Within r²SCAN, Cm-site In (In_Cm) in cubic CmO2 [No. 225] (1 out of 8) is found to have a total spin moment per cell of 41 Bohr magnetons and a maximum local spin moment of 5.985 Bohr magnetons.

A neutral Sc monovacancy (V_Sc) (site 1 of 4) in monoclinic Sc4Al3N7 [No. 8] (42-atom host supercell) was studied in r²SCAN (remark: doubtful: the moment doesn't fit the electron count, so bands are partly filled on this k-mesh), where its total spin moment per cell equals 1.277 Bohr magnetons and its maximum local spin moment equals 0.240 Bohr magnetons.

Within HLE17, Mo-site Fe (Fe_Mo) (site 4 of 4) in orthorhombic ordered MoS1.5Te0.5 [No. 25] (1 out of 8) (remark: doubtful: the moment doesn't fit the electron count, so bands are partly filled on this k-mesh) is found to have a total spin moment per cell of 2.292 Bohr magnetons and a maximum local spin moment of 2.831 Bohr magnetons.

Within GGA-PBEsol, Cd substituting for Gd in M-type GdTaO4 [C2/c] (1 in 4) is found to have a total spin moment per cell of 20.02 Bohr magnetons and a maximum local spin moment of 6.856 Bohr magnetons.

Within r²SCAN, a neutral Br monovacancy (V_Br) (next to 1 Ca and 2 Pb) in a sheet of CaPb2Br6 (27-atom host supercell) is found to have a total spin moment per cell of 1 Bohr magnetons and a maximum local spin moment of 0.182 Bohr magnetons.

Within HSE12, Nb-site Ti (Ti_Nb) in tetragonal barium iron niobate (Ba2FeNbO6) [No. 123] (1 out of 4) (remark: not the ground state) is found to have a total spin moment per cell of 19 Bohr magnetons and a maximum local spin moment of 4.123 Bohr magnetons.

Within r2SCAN+D3(BJ), a neutral In monovacancy (V_In) (next to 1 In and 3 Se) in trigonal ordered In0.5Ga0.5S0.25Se0.75 [No. 156] (32-atom host supercell) (remark: doubtful: the moment doesn't fit the electron count, so bands are partly filled on this k-mesh) is found to have a total spin moment per cell of 0.780 Bohr magnetons and a maximum local spin moment of 0.171 Bohr magnetons.

Mn-site Co (Co_Mn) in cubic MnGa12 [No. 204] (1 out of 4) was studied in r²SCAN (remark: doubtful: two programs disagree under PBEsol), where its total spin moment per cell equals 7.028 Bohr magnetons and its maximum local spin moment equals 3.350 Bohr magnetons.

A neutral Br-on-Pb antisite (Br_Pb) in monoclinic BaPbHgO2Br2 [No. 8] (28-atom host supercell) was studied in r²SCAN, where its total spin moment per cell equals 1 Bohr magnetons and its maximum local spin moment equals 0.485 Bohr magnetons.

Bi substituting for Si in chalcopyrite ZnSiP2 [I-42d] (1 in 8) was studied in mBJ (remark: doubtful), where its total spin moment per cell equals 0.110 Bohr magnetons and its maximum local spin moment equals 0.012 Bohr magnetons.

Al-site Zn (Zn_Al) (site 1 of 2) in rhombohedral ordered In1.5Al0.5O3 [No. 148] (1 out of 4) was studied in LDA+U, where its total spin moment per cell equals 0.994 Bohr magnetons and its maximum local spin moment equals 0.075 Bohr magnetons.

Within HSE06+D3(BJ), In-site Cd (Cd_In) in hexagonal ordered In0.5Ga0.5Se0.5Te0.5 [No. 186] (1 out of 8) (remark: doubtful) is found to have a total spin moment per cell of 0.500 Bohr magnetons and a maximum local spin moment of 0.065 Bohr magnetons.

Within DFT-LDA, a neutral Ga-on-As antisite (Ga_As) (site 7 of 8) in trigonal ordered Ga0.25Al0.75As [No. 156] (64-atom host supercell) (remark: doubtful) is found to have a total spin moment per cell of 0.154 Bohr magnetons and a maximum local spin moment of 0.054 Bohr magnetons.

Cd-site vanadium in tetragonal CdHg2SeTe2 [No. 119] (1 out of 5) was studied in vdW-DF2 (remark: doubtful: the moment doesn't fit the electron count, so bands are partly filled on this k-mesh), where its total spin moment per cell equals 2.751 Bohr magnetons and its maximum local spin moment equals 2.161 Bohr magnetons.

Within GAM, a neutral Se monovacancy (V_Se) (site 4 of 4) in tetragonal Pb7SSe4Te2 [No. 107] (28-atom host supercell) is found to have a total spin moment per cell of 0.000 Bohr magnetons and a maximum local spin moment of 0.000 Bohr magnetons.

Vanadium-site Fe (Fe_V) in Cr3Si-type V3Au (1 out of 24) was studied in GGA-PBEsol (remark: doubtful), where its total spin moment per cell equals 1.321 Bohr magnetons.